At the r²SCAN level, NpCo2Ge2 in I4/mmm shows a density of 10.22 g/cm³, an energy above competing phases of -45 meV/atom, a cohesive energy of 4.76 eV/atom and a states at Fermi level of 0.51 per eV per atom.
According to r²SCAN, LiMnZnAs2 in I-4 has a density of 4.69 g/cm³, an energy above competing phases of 138 meV/atom, a cohesive energy of 2.82 eV/atom and a states at Fermi level of 0.18 per eV per atom.
According to r²SCAN, Al1 La5 Mg4 in R-3m has a density of 4.45 g/cm³, an energy above competing phases of 14 meV/atom, a cohesive energy of 3.19 eV/atom and a states at Fermi level of 0.92 per eV per atom.
According to r2SCAN+U, Li1 Mn1 O3 in C2/m has a density of 3.62 g/cm³ and an energy above competing phases of 193 meV/atom.